{"compound": "ZnNiFeInO5", "space_group": "P3m1", "method": "r2SCAN+U", "shear modulus [GPa]": 48, "Young's modulus [GPa]": 131}
{"compound": "SrLaFeTaO6", "space_group": "Pc", "method": "r2SCAN+U", "shear modulus [GPa]": 58, "Young's modulus [GPa]": 155}
{"compound": "CoGaNbS5", "space_group": "P21/m", "method": "r2SCAN+rVV10", "density [g/cm³]": 4.17, "cohesive energy [eV/atom]": 4.61, "states at Fermi level [per eV per atom]": 0.108}
{"compound": "K2SrTc2O5F2", "space_group": "I4/mmm", "method": "DFT-HSE06", "calculated least direct gap [eV]": 2.89, "density [g/cm³]": 4.80, "energy above competing phases [meV/atom]": 35}
{"compound": "Lu2FeCoC2", "space_group": "P42/mcm", "method": "DFT-PBEsol", "net moment [μB/atom]": 0.00}
{"compound": "BAsO3Se", "space_group": "C2/m", "method": "r2SCAN+rVV10", "volume [Å³/atom]": 15.9}
{"compound": "YNb3C3", "space_group": "Cm", "method": "DFT-r2SCAN", "volume [Å³/atom]": 13.9}
{"compound": "perovskite strontium cobaltite", "method": "r2SCAN+U", "energy of formation [eV/atom]": -1.86}
{"compound": "CaIn2TiO6", "space_group": "Pc", "method": "DFT-r2SCAN", "energy of formation [eV/atom]": -2.62}
{"compound": "Cs4GeO3(NH2)2", "space_group": "P21/c", "method": "DFT-HSE06", "calculated band gap [eV]": 3.80}
{"compound": "BiFeO3", "space_group": "P63cm", "method": "r2SCAN+rVV10", "gain of the lowest order found, collinear or not, over the try's own [meV per magnetic atom]": 0.0, "gain of a non-collinear order with the crystal held [meV per magnetic atom]": 13.2, "gain of a non-collinear order over the lowest collinear one [meV per magnetic atom]": 0.0, "gain of a non-coplanar order over the lowest flat or collinear one [meV per magnetic atom]": 0.0, "lead of the lowest order, collinear or not, over parallel spins [meV per magnetic atom]": 214, "magnetisation with spins free to turn [T]": 0.00}
{"compound": "KGd4H3Br8", "space_group": "Pm", "method": "DFT-r2SCAN", "calculated band gap [eV]": 0.30}
{"compound": "Zr2Co2Cd", "space_group": "P4/mbm", "system": "double counting: fixed, bands: r2scan, kelvin: 600", "method": "r2SCAN+DMFT at 600 K with a fixed double counting, paramagnetic", "paramagnet's gap by DMFT [eV]": 0.0, "mass enhancement by DMFT": 1.29, "electronic heat capacity coefficient γ by DMFT, per formula unit [mJ/(mol K²)]": 14.2, "paramagnet's largest lasting local moment along one axis by DMFT [μB]": 0.24, "largest instantaneous local moment along one axis by DMFT [μB]": 1.40}
{"compound": "MgRu2O5", "space_group": "P-1", "method": "DFT-r2SCAN", "energy of formation [eV/atom]": -1.54}
{"compound": "Cr2Nb3WO12", "space_group": "I41md", "method": "r2SCAN+U", "energy of formation [eV/atom]": -2.64}
{"compound": "Gd2SnO5", "space_group": "R-3m", "method": "r2SCAN+rVV10", "largest atomic moment [μB]": 6.82, "magnetisation [T]": 0.00, "lead of parallel spins over the best other order [meV per magnetic atom]": -4}
{"compound": "TiO2 (titania)", "space_group": "Pnma", "method": "DFT-r2SCAN", "bulk modulus [GPa]": 23, "expt.": "TiO2 (rutile, P42/mnm): bulk modulus = 217.1 GPa"}
{"compound": "Pb2TiTcO6", "space_group": "C2/m", "method": "DFT-r2SCAN", "volume [Å³/atom]": 12.4}
{"compound": "Mn4GaSb", "space_group": "P-6m2", "method": "DFT-r2SCAN", "calculated band gap [eV]": 0.00}
{"compound": "SrMnSi2O6", "space_group": "I4/m", "method": "r2SCAN+U", "energy of formation [eV/atom]": -2.96}
{"compound": "LaVS4", "space_group": "P1", "method": "r2SCAN+rVV10", "largest atomic moment [μB]": 1.68, "magnetisation [T]": 0.00, "lead of parallel spins over the best other order [meV per magnetic atom]": -11}
{"compound": "W3Se2S12", "space_group": "P1", "system": "(001) surface", "method": "r2SCAN+D4", "surface energy [J/m2]": 0.11}
{"compound": "TaFe2C", "space_group": "I4/mmm", "method": "r2SCAN with spin-orbit coupling, self-consistent", "self-consistent anisotropy constant K in r2SCAN [MJ/m³]": -3.39, "self-consistent anisotropy energy per magnetic atom in r2SCAN [meV]": -0.502}
{"compound": "Ti2CrZnAl4", "space_group": "P4/mmm", "method": "DFT-PBEsol", "shear modulus [GPa]": 86, "Young's modulus [GPa]": 211}